Simulation summary

Within r2SCAN, the tantalum vanadium nitride Ta₃V₂N₅ [P6̄m2, hexagonal] is found to have a density of states within about 0.4 eV of the Fermi level of 0.094 states/eV per atom.

A neutral Ta-on-Hf antisite (next to 6 Te) in Hf2TaSe3Te3 [P3m1] (36-atom cell) was studied in vdW-DF3-opt2, where its density of states within about 0.4 eV of the Fermi level equals 0.394 states/eV per atom.

Ti₅Ga₁₁ intermetallic [P4mm, tetragonal] was studied in r²SCAN+SOC, where its density of states within about 0.4 eV of the Fermi level equals 0.364 states/eV per atom.

Within r²SCAN+rVV10, V(Ni)⁰ (5-fold site) in Y₂Ni₃ZnGa₄ intermetallic [P4̄m2, tetragonal] (30 atoms/cell) is found to have a density of states within about 0.4 eV of the Fermi level of 0.583 states/eV per atom.

the tungsten titanium vanadium oxide W₂TiVO₈ [Imm2, orthorhombic] was studied in HSE06, where its density of states within about 0.4 eV of the Fermi level equals 0.347 states/eV per atom.

Au substituting for Ni in Fe3Ni [I4/mmm] (1 in 9) was studied in PBEsol (remark: doubtful: two programs disagree under PBEsol), where its density of states within about 0.4 eV of the Fermi level equals 1.277 states/eV per atom and its spin polarisation near the Fermi level equals -13.43 %.

Mn2FeInN [P4/mmm] was studied in HSE06, where its density of states within about 0.4 eV of the Fermi level equals 0.293 states/eV per atom, its spin polarisation near the Fermi level equals -14.93 % and its largest spin moment on one atom equals 3.637 μB.

Within LDA, V(Ag)⁰ (next to 6 Ag and 6 Al) in Ag₅Al₇ intermetallic [P2/m, monoclinic] (24 atoms/cell) is found to have a density of states within about 0.4 eV of the Fermi level of 0.355 states/eV per atom.

the zirconium sulfide ZrS [P4/nmm, tetragonal] was studied in GFN1-xTB (tight binding), where its density of states within about 0.4 eV of the Fermi level equals 3.398 states/eV per atom.

Pd(Pt) (next to 8 Pt, 2 Sb and 2 Zn) in platinum zinc antimonide Pt₆ZnSb [P4/mmm, tetragonal] (substituted fraction x = 1/24) was studied in vdW-DF2, where its density of states within about 0.4 eV of the Fermi level equals 0.631 states/eV per atom.

V(Se)⁰ (site 2 of 3) in La₈Ge₃Se₅ [R3̄m, rhombohedral] (32 atoms/cell) was studied in LDA, where its density of states within about 0.4 eV of the Fermi level equals 0.408 states/eV per atom.

Within PBEsol, V(Al)⁰ (next to 4 Al, 4 Ir and 4 Pt) in IrPt₂Al₃ intermetallic [I4/mmm, tetragonal] (24 atoms/cell) (remark: doubtful) is found to have a density of states within about 0.4 eV of the Fermi level of 0.232 states/eV per atom.

Al(Pb) (site 2 of 3) in lead tin mercury telluride Pb₃Sn₂HgTe₆ [Pm, monoclinic] (substituted fraction x = 1/6) was studied in r2SCAN, where its density of states within about 0.4 eV of the Fermi level equals 0.223 states/eV per atom.

Y₄PSe₂S [P2/m, monoclinic] was studied in HSE06, where its density of states within about 0.4 eV of the Fermi level equals 0.311 states/eV per atom.

V(Ge)⁰ (5-fold site) in Pd₄La₂Ge₃Si [P4̄m2, tetragonal] (30 atoms/cell) was studied in HSE12s, where its density of states within about 0.4 eV of the Fermi level equals 0.432 states/eV per atom.

Within PBEsol, BaMg₆Au₄ intermetallic [P6̄m2, hexagonal] is found to have a density of states within about 0.4 eV of the Fermi level of 0.488 states/eV per atom.